According to PBEsol, Mo3WN4 [P-6m2] (+0.8% uniaxial strain along [11-20]) (remark: without LO-TO splitting) has a highest Γ-point phonon frequency of 591 cm⁻¹.
According to r2SCAN, In6PAs5 [P-4m2, No. 115] (remark: doubtful: the gap is so narrow that the bands may be inverted) has a CBM effective mass of 0.02 mₑ.
At the r2SCAN+D3(BJ) level, Ga2AsSb [P3m1] (+1.2% uniaxial strain along [11-20]) shows an E_strain of 0.995 meV/atom and a uniaxial stress (+ tensile, − compressive) of 1.052 GPa.
At the HSE06 level, Hf4ZrN4 [I4/m, No. 87] shows a density of states within about 0.2 eV of the Fermi energy of 0.321 states/eV per atom.